Formula  Space group  Method  G0W0-BSE energy of the first direct exciton [eV]
Li5Mg3GeN5  P1  G0W0 with the Wannier-Mott model (from r2SCAN)  3.96